Crystal  Symmetry  Case  Method  Result  measured
Ag  Fm-3m  -  r2SCAN  bulk modulus B_0 105 GPa  bulk modulus = 103.6 GPa (fcc, 298 K)
HgGeBr5Cl  -  2D slab  HSE06@PBE  calculated band gap E_g 2.55 eV  -
HgP4  P2_1/c, no. 14  -  PBEsol  bulk modulus B_0 47 GPa  -
cubic CsI  -  -  PBE  unit cell dimension a 4.670 Å; density 4.236 g/cc; average nearest-neighbour interatomic distance 4.044 Å; shortest center-to-vertex distance in the I coordination polyhedron 4.044 Å; longest I bond length in the first coordination shell 4.044 Å  a = 4.58 Å (CsCl type, X-ray diffraction), density = 4.51 g/cm³ (cubic, 298 K)
GeSi3C3Sn  P3m1  -  rev-vdW-DF2  volume 14.3 Å³ per atom  -
MnNbS4  Amm2  +2.4% biaxial strain in the (100) plane, other dimensions held  PBE  net spin moment 0.00 μB per atom  -
Cs2Cd2I3Br3  R-3m  -  PBEsol  bulk modulus B_0 26 GPa  -
ordered NbAs0.25P0.75  C2, no. 5  -3% [010] uniaxial strain  PBE  strain energy E_s 9.799 meV atom⁻¹; σ_uniaxial (tensile > 0) -6.281 GPa  -